First-principles data

When a sheet of ScBiSb2Se6 is calculated with HSE06 (remark: doubtful), the ionization potential (IP) is 6.20 eV.
We ran MACE-MPA-0 (machine-learned potential) on In6PAs2Sb3 in Cm ((100) plane strained biaxially by -0.5%) and found that its E(ε) − E(0) is 0.312 meV atom⁻¹ and its average in-plane stress (σ_xx + σ_yy)/2 (tensile > 0) is -0.385 GPa.